Simulation summary

LDA gives Mn substituting for Co at the Σ5 (310)[001] symmetric tilt grain boundary in fluorite CoSi2 (1.12 solute atoms per nm²) (remark: a lower structure may exist) a Mn dopant magnetic moment of 2.32 μB.
LDA predicts that the Mn-decorated Σ3(112)/[11̄0] STGB in fcc-Ir (on Ir sites, solute coverage 5.52 atoms/nm²) has a Mn dopant magnetic moment of 2.15 μB.
PBEsol gives the Mn_Ni substitutional defect at the (011) twin boundary of MnP-type NiSi (boundary loaded with 1.51 solute atoms per nm²) (remark: the functionals differ on the solute's moment) a Mn dopant magnetic moment of 0.45 μB.
PBEsol gives substitutional Mn on the Al site of the Σ9(221)[11̄0] symmetric tilt grain boundary in CsCl-type RuAl (boundary loaded with 3.75 solute atoms per nm²) (remark: the solute's site lies off the boundary plane) a Mn dopant magnetic moment of 2.73 μB.